DFT results

r2SCAN meta-GGA gives orthorhombic Pt₃Au₂In₈ (Cmmm, no. 65) a ΔHf of -0.42 eV/atom.

r2SCAN meta-GGA predicts that orthorhombic Ca₆Au₅Ga (Immm, no. 71) has an absorptive part of the interband relative permittivity at 3 eV of 6.7 and an absorptive part of the interband relative permittivity at 5 eV of 4.8.

r2SCAN meta-GGA gives rhombohedral HgZn₃(CO₃)₄ (R32, no. 155) a density of states effective mass for electrons of 0.82 m_0, a conduction-band effective DOS at room temperature of 1.9e+19 cm^-3, an energy separation to the next conduction band of 2.94 eV, a hole eff. mass of 5.3 m_0, a hole density-of-states effective mass of 5.3 m_0 and an effective density of states in the valence band at room temperature of 3e+20 cm^-3.

r2SCAN meta-GGA gives tetragonal HfTi₂ZnN (P4/mmm, no. 123) a real part of the dielectric constant at a wavelength of 633 nm of 7.3 and a dielectric loss factor ε″ at 633 nm wavelength of 21.

r2SCAN meta-GGA gives LaMoBO6 (P21) an average QTAIM atomic volume of La of 17.7 Å^3, an average QTAIM atomic volume of Mo of 10.1 Å^3, an average QTAIM atomic volume of B of 1.4 Å^3 and an average QTAIM atomic volume of O of 14.4 Å^3.

r2SCAN meta-GGA gives orthorhombic Zr₆IrN₄ (Cmcm, no. 63) a ΔHf of -1.62 eV/atom.

r2SCAN meta-GGA gives Y2Ni3GaGe4 (P-4m2) an absorptive part of the interband relative permittivity at 0.5 eV of 55, an absorptive part of the interband relative permittivity at 0.75 eV of 26, an absorptive part of the interband relative permittivity at 1 eV of 23, an absorptive part of the interband relative permittivity at 1.25 eV of 17, an absorptive part of the interband relative permittivity at 1.5 eV of 16 and an absorptive part of the interband relative permittivity at 2 eV of 18.

r2SCAN meta-GGA gives cubic Sr₃Rh₄Zn₄ (I4̄3m, no. 217) a localized surface plasmon resonance quality factor −ε1/ε2 at 633 nm of 0.51, a percentage of solar radiation absorbed by an opaque slab of 38 %, a light transmittance τv of a 10 nm layer of 30 % and a ⟨ε2^inter⟩ (800–2500 nm) of 44.

r2SCAN+rVV10 gives monoclinic Y₄AuBiSe₂ (P2/m, no. 10) a perceptual lightness L* of 63, a CIE a* of 0.00, a CIELAB b* of -2 and a chroma C* of 2.

HSE06 hybrid DFT predicts that monoclinic LiAgF₂ (C2/m, no. 12) has a calculated Eg of 3.36 eV.

HSE06 hybrid DFT predicts that Ba2Cu5F14 (C2/c) has a calculated minimum direct band gap of 4.45 eV.

r2SCAN meta-GGA predicts that monoclinic TiIrP (P2₁/m, no. 11) has a reflectance at a wavelength of 450 nm of 50 %, a reflectance at a wavelength of 550 nm of 53 %, a reflectance at a wavelength of 633 nm of 54 % and a reflectance at a wavelength of 650 nm of 54 %.